Calculated properties

1. BaIn2Sb4 (Pnma): hybrid DFT (HSE06) computed bandgap 0.56 eV; vs measured: band gap 0.1 eV (approximate)